DFT results

Formula; Space group; Functional; Total magnetic moment per atom [Bohr magnetons per atom]
ZnRhLu2; Fm-3m; DFT (PBE); 0.00
Ba2CrOsO6; P-6m2; DFT (r2SCAN); 0.00
Fe2CaO4; P2/m; DFT (r2SCAN); 0.00
CaBaLi2N2; P-4m2; DFT (r2SCAN); 0.00
Hg3Te2I2; Pmma; r2SCAN+rVV10; 0.00
BeB2; P63mc; DFT (r2SCAN); 0.00
TlBSe3; Cc; DFT (PBE); 0.00
Cs2TeBr6; P-3m1; r2SCAN+rVV10; 0.00
TlIF6; R-3m; DFT (r2SCAN); 0.00
Sn3NiLa; I4mm; DFT (r2SCAN); 0.00
CsInBr3; Fm-3m; DFT (r2SCAN); 0.00
ordered K1.5Na0.5O; R-3m; hybrid DFT (HSE06); 0.00